First-principles data

In the lab, CuO (C2/c) shows a density of 6.4 g/cm³ (293 to 298 K). According to PBE, CuO (copper monoxide) [P4<sub>2</sub>/mmc, no. 131] has a lattice parameter a of 2.948 Å, a length of lattice vector c of 5.160 Å, a density ρ of 5.891 g/cm3 and an average nearest-neighbor distance of 1.959 Å.